## α-cristobalite SiO$_2$(101) slab bearing 4.9 single silanols (≡Si-OH) per square nanometer of surface, band of the bend of OH bonded to Si (mixed with the motion of the slab's own bonds; Si-O stretch of OH bonded to Si; the lower in wavenumber of 2 such; 2 modes per cell) at the reacting site before the step O-HfCl3* + MeNH2 → O-HfCl2(NHMe)* + HCl (earlier: HfCl4 binds at O-H and loses Cl as HCl), 1.6 nm² surface cell
rev-vdW-DF2 results
remark: such values missed their lab check in r2SCAN+rVV10; less sure, as it couples to atoms that were held
harmonic vibrational frequency (intensity-weighted average): 847 cm⁻¹

## monoclinic HfO$_2$(001) after fluorination, with 7.6 F atoms/nm² in bridge sites, surface Hf atom (bonded to 4 O and 2 F, and to N of the adsorbate; 1.0 Å below the adsorbate-free surface's top heavy atom) beside intact adsorbed N2H4, adsorbed at a surface density of 0.95 × 10¹⁴ per cm²
HSE06 ΔSCF on r2SCAN+rVV10 geometries results
remark: its lab check passed, but had no case like this; one of several forms of this termination; the surface is metastable, as it has a lower form; less sure for a transition metal in a compound
XPS chemical shift of Hf 4f7/2 from the substrate component: 0.12 eV